DFT results

According to r2SCAN, SnSrTeO6 [P312] has a surface V_O formation energy of 2.55 eV.
At the r2SCAN+U level, Mo2V2O11 [Pnma] (element: O) shows a surface V_O formation energy of 1.66 eV.
At the r2SCAN+U level, monoclinic lithium manganese(III) oxide [C2/m] shows a surface V_O formation energy of 4.00 eV.
According to r2SCAN+U, Mn3Ca2O8 [C2/m] has a surface V_O formation energy of 1.68 eV.
At the r2SCAN level, Ga4PbO7 [C2/c] (element: O, face: (1 1 0)) shows a surface V_O formation energy of 3.11 eV.
According to r2SCAN+U, VMgO3 [Cmcm] (element: O, face: (1 0 1)) has a surface V_O formation energy of 5.42 eV.
According to r2SCAN+U, VY3O6 [R-3] has a surface V_O formation energy of 6.00 eV.
According to r2SCAN+U, V10BaO15 [Cmce] has a surface V_O formation energy of 5.12 eV.
At the r2SCAN level, CrSc3O6 [R-3] shows a surface V_O formation energy of 4.24 eV.
At the r2SCAN+U level, Mn2Ca3O7 [Cmc2_1] shows a surface V_O formation energy of 2.77 eV.
According to r2SCAN+U, MoYO3 [R-3] has a surface V_O formation energy of 5.11 eV.
At the r2SCAN level, ErNbO4 [C2/c] shows a surface V_O formation energy of 6.14 eV.